Calculated properties

YScTe₂ (yttrium scandium telluride) (space group No. 166) by r2SCAN+rVV10 => real permittivity ε′ at 633 nm -1.8, optical dielectric constant (imaginary part, 633 nm) 2.9
Ba₂Ca₇ intermetallic (space group No. 162) by r2SCAN meta-GGA => calculated energy band gap 0.00 eV
CsBa2VCl8 (space group P2/m) by r2SCAN+U+rVV10 shifted to the HSE06 gap => E_onset (direct absorption, α = 1/μm) 2.98 eV, calculated onset energy in excess of the band gap Eg 0.09 eV, E_onset (direct absorption, α = 10/μm) 5.56 eV, absorption coefficient at 589 nm from direct transitions 0.00 per μm, photovoltaic efficiency limit of a 0.5 μm film from direct optical transitions 1.9 %
HgSiSe₃ (space group No. 2) by r2SCAN+rVV10 shifted to the HSE06 gap => static refractive index n(0) 2.59, high-frequency dielectric constant ε∞ 6.69, refractive index at 589 nm 2.81, long-wavelength Δn 0.388, birefringence at 589 nm 0.459, E_onset (direct absorption, α = 1/μm) 2.63 eV
Rh₂ZrIn intermetallic (space group No. 139) by r2SCAN meta-GGA => bulk resistivity times mean free path along the axis where the product is largest 79.5 ×10⁻¹⁶ Ω m²
Ba₄SrB₃N₆ (space group No. 229) by r2SCAN meta-GGA => L* value 37, a* value 4, CIELAB b* -8, C*ab 9
NaV5Se8 (space group Cm) by r2SCAN meta-GGA => average Na Bader charge 0.89 e, average V Bader charge 1.37 e, average Se Bader charge -0.97 e
NbVFe₂ intermetallic (space group No. 123) by r2SCAN meta-GGA => imaginary part of the interband dielectric function at 0.5 eV 69, imaginary part of the interband dielectric function at 0.75 eV 56, imaginary part of the interband dielectric function at 1 eV 44, imaginary part of the interband dielectric function at 1.25 eV 37, imaginary part of the interband dielectric function at 1.5 eV 28, imaginary part of the interband dielectric function at 2 eV 21
Y(BH₄)₃ (yttrium(III) borohydride) (space group No. 226) by r2SCAN meta-GGA => EFG asymmetry parameter η at the H site 0.21, size of the H NMR quadrupolar coupling CQ 0.119 MHz, max. NQR freq. (H) 0.096 MHz
CsCuIrBr6 (space group C2) by r2SCAN+rVV10 => first-neighbor distance r(Cu–Br) 2.44 Å, first-neighbor distance r(Ir–Br) 2.47 Å, first-neighbor distance r(Cs–Br) 3.54 Å
Nb₂Se₃ (niobium selenide) (space group No. 12) by r2SCAN+rVV10 => average Nb Bader charge 1.23 e, average Se Bader charge -0.82 e
Sc2Ga5Al (space group Pbam) by r2SCAN meta-GGA => width of the hyperbolic region 0.00 eV, mean ε2 over 800–2500 nm (interband only, no Drude term) 21
SrMgPt intermetallic (space group No. 62) by r2SCAN meta-GGA => reflectance dip wavelength 420 nm, R_min at the reflectivity dip 42 %
IrPt₃ intermetallic (space group No. 129) by r2SCAN meta-GGA => imaginary part of the interband dielectric function at 0.5 eV 239, imaginary part of the interband dielectric function at 0.75 eV 104, imaginary part of the interband dielectric function at 1 eV 59, imaginary part of the interband dielectric function at 1.25 eV 42, imaginary part of the interband dielectric function at 1.5 eV 33, imaginary part of the interband dielectric function at 2 eV 23
YAuZn₂ intermetallic (space group No. 63) by r2SCAN meta-GGA => total DOS at the Fermi energy calculated with SOC 0.57 per eV per atom
Mg2TeSe (space group R3m) by HSE06 hybrid DFT => calculated energy band gap 2.63 eV